When Sb2Se3 (orthorhombic, Pnma) is measured, the density is 5.81 g/cm³. We ran r2SCAN+D3(BJ) on Sb2Se3 in C2/m and found that its a is 6.973 Å, its cell parameter along the b axis is 4.023 Å, its c lattice constant is 9.941 Å, its density is 5.884 g/cm3, its avg. NN distance rNN is 2.827 Å and its mean bond length at the Sb site for 6-fold coordination is 2.887 Å.
When MgSnF6 in Fm-3m is calculated with DFT (PBEsol), the νH is 0.291, the longitudinal sound velocity vl (polycrystalline) is 6.128 km/s, the aggregate shear-wave velocity VS is 3.329 km/s and the Debye characteristic temperature from elastic data is 444.2 K.
When Sr4Sc4In3Ga in I4mm is calculated with DFT (PBEsol), the longitudinal sound velocity vl (polycrystalline) is 3.763 km/s, the aggregate shear-wave velocity VS is 2.065 km/s and the Debye characteristic temperature from elastic data is 219.9 K.
We ran DFT (PBEsol) on SrTiF6 in R-3m (remark: doubtful: two programs disagree under PBEsol) and found that its birefringence (ne − no) is 0.044.
When Sr2HfS4 in Pbam (+1% uniaxial strain along [010]) is calculated with DFT (r2SCAN), the longest S bond length in the first coordination shell is 2.633 Å and the strain averaged over the two transverse directions is -0.315 %.
We ran SCAN on La2InFeO6 in R-3 (remark: not the ground state) and found that its magnetization M is 0.50 μB/atom.
When half-Heusler TiIrSb is calculated with DFT (PBEsol), the frequency of the lowest Γ-point optical mode (negative values denote imaginary frequencies) is 194.6 1/cm, the average electronic part of the relative permittivity is 18.03, the long-wavelength index of refraction (isotropic average) is 4.246 and the birefringence (ne − no) is 0.000.
We ran MACE-MPA-0 (machine-learned potential) on CoAl in P4/mmm and found that its volume per atom is 11.6 Å^3/atom.
When LiAgIn2S4 in I-4 is calculated with MACE-MPA-0+D3(BJ) (machine-learned potential), the volume per atom is 23.3 Å^3/atom.
We ran DFT (r2SCAN) on WZrGe2 in P-6m2 (constrained to the WTiGe2 lattice) and found that its avg. NN distance rNN is 2.606 Å and its average nearest-neighbor distance at the 12-coordinate Zr site is 2.887 Å.
We ran rVV10 on Sr2TeI2 in P-3m1 (+2% biaxial strain in the (0001) plane) and found that its frequency of the lowest Γ-point optical mode (negative values denote imaginary frequencies) is 45.43 1/cm.
When Sr4BiTe2Br in I4/mmm is calculated with hybrid DFT (HSE06), the volume per atom is 37.5 Å^3/atom.